Calculations on CHCCH adsorbed on W(110) with rev-vdW-DF2 yield a minimum adsorbate–surface C–W distance of 2.14 Å, a r(C–H) within the adsorbate of 1.10 Å and a maximum C-C bond length within the adsorbate of 1.48 Å.